In2Ga3AsP4 [Imm2] by PET-OMat-S (machine-learned potential) → Hill-averaged shear modulus GH 37.43 GPa, VRH-averaged elastic modulus E 94.14 GPa, Hill-averaged Poisson ratio 0.258, Vickers hardness HV from an empirical formula 5.651 GPa, longitudinal sound speed in the polycrystalline material 5.053 km/s, transverse wave speed cT in a polycrystalline solid 2.887 km/s
rhombohedral SrAu6F8 [#148] by PBEsol (remark: without LO-TO splitting) → highest optical phonon frequency at Γ 359 cm⁻¹
ZrPbO4 [Cmmm] by PBEsol on HSE06 bands+SOC → electron mobility averaged over all directions at 300 K 250.3 cm²/Vs
monoclinic NaLi3Sr2O4 [#8] by PBEsol → Hill-averaged shear modulus GH 42.82 GPa, VRH-averaged elastic modulus E 107.7 GPa, frequency of the highest optical mode at Γ in the computed cell 548.9 cm⁻¹, E_mix (ref. Na2SrO2 and Li2SrO2, both P-3m1) 22.53 meV per atom, Hill-averaged Poisson ratio 0.258, longitudinal sound speed in the polycrystalline material 5.973 km/s
orthorhombic Y3GaSe2 [#71], (001) in-plane biaxial strain of +2%, no out-of-plane cell relaxation by r2SCAN (remark: without LO-TO splitting) → highest optical phonon frequency at Γ 199 cm⁻¹
Al2NP [P3m1], +0.8% biaxial strain in the (11-20) plane by r2SCAN → atomic volume 15.1 Å3/atom
monoclinic Se [#12], under an applied pressure of 3 GPa by rVV10 → lowest Γ-point phonon frequency excluding acoustic modes (imaginary reported as negative) 76.31 cm⁻¹
hexagonal TiN [#187] by TPSS → heat of formation -1.48 eV/atom; vs measured: TiN (fcc, Fm-3m): formation enthalpy = -338 kJ/mol